DFT results

G₀W₀@r²SCAN, with spin-orbit coupling where it matters, averaged at 300 K, over all directions gives MgBe2Te3 (Cmc2_1) (start: r²SCAN, carriers: holes) a ⟨mh*⟩ (G₀W₀) of 0.60 m_0.